Simulation summary

Formula & Symmetry & Case & Functional & Remark & Highest phonon wavenumber at q = 0 (without LO–TO splitting) [1/cm] \\
\hline
Hg1 Te2 Zn1 & P3m1, no. 156 & +1.5% biaxial strain in the (11-20) plane & r2SCAN meta-GGA & without LO-TO splitting & 176 \\